Calculated properties

According to one-shot HSE06 on r2SCAN+rVV10 orbitals and geometries, a free-standing (111) film of 5 cation layers cut from cubic P-43m HfO2 (at +1.5% biaxial strain, bare, held to its symmetry) (remark: not checked against measurements; keeps its phase only while its symmetry is held; the k-mesh can miss a band edge) has a bulk-referenced electron affinity (positive polarization face) of 2.24 eV and an electron affinity from the bulk CBM at the negative polar surface of 2.19 eV.
According to r2SCAN+rVV10, a vacuum-separated ZrO2 (101) slab containing 7 cation layers and constructed from the monoclinic structure (space group P21/c) (clean surface) (remark: not checked against measurements; the k-mesh can miss a band edge) has an electron affinity (EA) based on the bulk conduction band edge, averaged over the top and bottom surfaces of 2.08 eV.
According to one-shot HSE06 on r2SCAN+rVV10 orbitals and geometries, a vacuum-separated Hf0.5Zr0.5O2 (011) slab containing 8 cation layers and constructed from the monoclinic structure (space group P21/c) (ordered in alternate Hf and Zr planes, 2×1 simulation cell, zero adsorbate coverage) (remark: not checked against measurements; the k-mesh can miss a band edge) has an electron affinity (EA) based on the bulk conduction band edge, averaged over the top and bottom surfaces of 1.60 eV.